Calculated properties

[rev-vdW-DF2] AlCl2I adsorbed on the Al-terminated Al3Ti(110) surface: closest Al(ads)–Ti(surf) contact = 2.71 angstrom, minimum Al(ads)-Al(surf) bond distance = 2.92 angstrom, closest Cl(ads)–Al(surf) contact = 2.38 angstrom, Al–Cl bond length in the adsorbate = 2.37 angstrom, Al–I bond length in the adsorbate = 2.59 angstrom